Computed values

| Formula | Case | Theory | Remark | Exit angle of the scattered Ar from the surface normal [°] | Ar scattering angle on reflection (0 = undeflected) [°] |
|---|---|---|---|---|---|
| rearranged form of amorphous SiO2 with F | one impact of a neutral 15 eV Ar atom, incident along the normal, aimed at a point 0.1 Å from the middle of the widest gap between the top atoms, on a line that passes 1.84 Å from F 0.5 Å below the top and 1.56 Å from O 1.2 Å below the top, slab at 0 K | r2SCAN molecular dynamics | not checked against measurements; one trajectory, not a mean; a learned potential made the glass | 30 | 150 |
| rearranged form of amorphous Si3N4 with NH2 and NH | one impact of a neutral 15 eV Ar atom, incident along the normal, on a line that passes 1.12 Å from N 4.2 Å below the top and 0.41 Å from Si 5.2 Å below the top, slab at 0 K | r2SCAN molecular dynamics | not checked against measurements; one trajectory, not a mean; a learned potential made the glass | 32 | 148 |
| graphite (0001) substrate | one impact of a neutral 5 eV Ar atom, incident at 45° from the normal, on a line that passes 2.00 Å from C at the top and 1.01 Å from C at the top, slab at 0 K | r2SCAN molecular dynamics | not checked against measurements; one trajectory, not a mean | 58 | 77 |